Simulation summary

Q: What does ωB97M-V/SMD//B3LYP-D4 give for OH⁻-mediated scission of the Si–As bond in SiF3–AsH2 in water (Si:As cluster model) (3 further explicit waters, etchant at 1 mol/L, associative path) (remark: this method missed its lab check)?
A: The E_el(TS4, H transfer) − E_el(separated reactants) is -80.8 kJ mol⁻¹ and the electronic energy of the product complex relative to the isolated reactants is -215.1 kJ mol⁻¹.